Q: What does GGA-PBEsol give for orthorhombic Au6CrPd5(001) surface (space group Immm, no. 71) (17.9 Å thick) (remark: not the ground state)?
A: The total magnetic moment per atom is 0.32 μB per atom.

Task: estimate the r2SCAN+rVV10 result for monoclinic MoNi4 (space group C2/m, no. 12).
Answer: total magnetic moment per atom 0.51 μB per atom

Q: What does optB88-vdW give for orthorhombic MnPt2Zn8(010) surface (space group Immm, no. 71) (7.0 Å thick) (remark: not the ground state)?
A: The total magnetic moment per atom is 0.34 μB per atom.

Q: What does GGA-PBEsol give for the (0001) surface of Fe7Ni2 (space group P-3m1) (7.3 Å film)?
A: The total magnetic moment per atom is 2.19 μB per atom.

Q: What does GGA-PBEsol give for a (100) thin film of Ir2Mg2Sr (thickness ≈ 11 Å, indices referred to the ordered cell, Ru substituted for the outermost Ir)?
A: The total magnetic moment per atom is 0.20 μB per atom.

Task: estimate the WC result for tetragonal Fe8Mn(110) surface (space group I4/mmm, no. 139) (11.8 Å thick).
Answer: total magnetic moment per atom 2.00 μB per atom

Task: estimate the r²SCAN result for trigonal Al2C2MnMo3 (space group P3m1, no. 156).
Answer: total magnetic moment per atom 0.27 μB per atom

Q: What does r²SCAN give for Ba2MnO4 (space group I4/mmm) (remark: not the ground state)?
A: The total magnetic moment per atom is 0.43 μB per atom.